DFT results

formula, space group, system, method, result
AsSeCl, #11, -, MGGAC, directionally averaged hole effective mass (harmonic mean) 1.142 m_0
fluorite calcium fluoride, -, -, HSE06, directionally averaged hole effective mass (harmonic mean) 1.951 m_0
In6P5As, C2, -, r2SCAN+D3(BJ)-ATM, directionally averaged hole effective mass (harmonic mean) 0.151 m_0
GaLaTeS, #6, -, EV93, directionally averaged hole effective mass (harmonic mean) 0.472 m_0
Au4Mg2SiGeS6Se2, Cm, -, WC, directionally averaged hole effective mass (harmonic mean) 0.481 m_0
K4AuCuP2, C2/m, -, r²SCAN, directionally averaged hole effective mass (harmonic mean) 1.764 m_0; Hill shear modulus 13.06 GPa; Young's modulus (Voigt–Reuss–Hill average) 33.66 GPa; ν (Hill average) 0.289; isotropic aggregate VP 3.443 km/s; transverse sound velocity vt of the polycrystalline aggregate 1.877 km/s
ordered GeS0.5Se0.5, #26, "nanosheet, 2 layers", rev-vdW-DF2, directionally averaged hole effective mass (harmonic mean) 0.444 m_0
ordered K0.5Na0.25Li0.25AgI2, #16, -, r2SCAN+rVV10, directionally averaged hole effective mass (harmonic mean) 0.529 m_0